Computed values

crystal & space group & system & method & volume [Å³ per atom] \\
\hline
Ac2 Te6 Tl3 Y1 & C2/m & -1% biaxial strain in the (010) plane & HSE06 & 38.3 \\
Bi1 Sb1 Te5 & Cm & - & PET-MAD-S 1.6+D3(BJ) (machine-learned potential) & 37.4 \\
Ga3 P2 Sb1 & Imm2 & - & PBEsol & 22.5 \\
As1 I6 In1 Na2 & R3 & - & r²SCAN+D3(BJ) & 37.8 \\
ordered Sr₂PBr₀.₅I₀.₅ & R3̄m & - & r²SCAN+SOC & 33.4 \\
Se1 Te1 Ti1 & Cm & - & LDA & 23.1 \\
C2 Sc4 Se1 Sn1 & P6̄m2 & - & HSE06 & 17.3 \\
ordered Ba₃Mg₀.₅Zn₀.₅O₄ & R32 & - & MACE-MPA-0 (machine-learned potential) & 19.5 \\